Computed values

| formula | symmetry | case | theory | remark | result |
|---|---|---|---|---|---|
| conversion of the ring species cyclo[CCH2CH2CHCHCH2CHCH]* to cyclo[CCH2CH2CHCCH2CHCH]* with release of H* onto Rh(100) | - | - | rev-vdW-DF2 | - | C-H bond length in the transition state (breaking bond) 1.59 Å; imaginary frequency of the transition state (magnitude, rigid slab) 787 1/cm; net atomic Bader charges summed over the adsorbate in the transition state -0.37 e; change in forward activation energy on including zero-point energy -0.13 eV |
| subsurface F_i beneath Ni/Si-terminated NiSi(010) | - | with b < a < c, F loading of 1.7 atoms/nm², energetically preferred site 2.15 to 4.3 Å deep | rev-vdW-DF2 | - | F vib. freq. (fixed host, min. of 3 modes) 170 1/cm; second lowest of the three F normal-mode frequencies in a rigid host 240 1/cm; wavenumber ν̃ of the highest of three localised fluorine vibrations in a static lattice 539 1/cm |
| perovskite BaTiO3 with 2 K on the Ba site and 2 Ta on the Ti site in 8 formula units | - | single SQS supercell, relaxed to zero stress, Cm symmetry, pseudocubic lattice with a ≤ b ≤ c, monodomain at 0 K, strain clamped | DFT-LDA | the same calculation in r2SCAN+rVV10 missed its lab check; the cell is polar, so this may be a frozen ferroelectric's response | minimum principal static relative permittivity 40.3; middle principal value of the diagonalised static permittivity tensor 66.0; highest principal value of the static permittivity tensor 86.8 |
| wurtzite gallium nitride | P63mc | Ca_Ga-As_N complex, charge +3, atom: Ca with 6 N at 2.21 to 2.49 Å, 4 Ga at 2.47 to 2.82 Å and 1 As at 2.62 Å, part of the defect | r²SCAN | - | net Bader charge on Ca in the ground state 1.35 e |
| interstitial O atom in the vicinity of the a-Al2O3/a-In3GaZn2O8 interface | - | 2.5 Å into the amorphous In3GaZn2O8 from interface 2, bonded to 1 Ga + 2 In + 1 Zn at charge +1, bonded to 3 In + 1 Zn at charge -2 | TASK | one site in one model; one charge is only metastable; the glass itself may hold the carrier; the defect moves or rebonds away from this site; the same calculation in HSE06 missed its lab check | E(+1/0) − EV, with EV of amorphous In3GaZn2O8 -0.04 eV |
| a free-standing (010) film of 12 cation layers cut from θ (C2/m) Al2O3 | - | indexed on a 11.8 × 2.9 × 5.6 Å cell, bare | r2SCAN+rVV10 | not checked against measurements; the k-mesh can miss a band edge | Eea relative to the bulk conduction-band edge (mean of both sides) 2.93 eV |
| CuAu-I ordered In0.5Ga0.5As | P-4m2 | V_As-Si_Ga complex, In and Ga in alternate (001) planes (the real alloy is mostly random), charge 0, atom: In with 3 As at 2.69 to 2.76 Å and 1 In at 2.95 Å, 2.1 Å from the defect | HSE06 ΔSCF on r2SCAN geometries | such values missed their lab check, which had only other elements; one k-point can split like atoms by about 0.3 eV | In 3d XPS chemical shift relative to the defect-free host -0.12 eV |
| mono-H-terminated Si(110), one H per top-layer Si | - | etch step (*Si)(*SiH)2SiBr + Br(g) → (*SiH)2SiBr2 + *Si• (Br• breaking the Si-Si back bond), cell area 1.25 nm² | r2SCAN+rVV10 | - | bond distance of the new Si–Br bond in the final state 2.25 Å |